S5 Te3 V2 W2 (space group #8), +2.4% (100) biaxial strain by rev-vdW-DF2 -> mean density of states in a window of roughly ±0.4 eV centred on E_F 0.427 states/eV per atom
Mo1 Nb1 Se8 W2 (space group #25) by GGA-PBE (remark: doubtful: the average over energy may be far from the value at the Fermi level itself, and can even change the other way) -> mean density of states in a window of roughly ±0.4 eV centred on E_F 0.254 states/eV per atom
skutterudite FeSb3 by GGA-PBE -> mean density of states in a window of roughly ±0.4 eV centred on E_F 0.684 states/eV per atom, spin polarisation near the Fermi level -70.92 %, highest spin magnetic moment among all atomic sites 1.070 Bohr magnetons
Hf1 S1 Se3 Ta1 (space group #156), lattice parameters set to HfVSSe3 values by GGA-PBE -> mean density of states in a window of roughly ±0.4 eV centred on E_F 0.333 states/eV per atom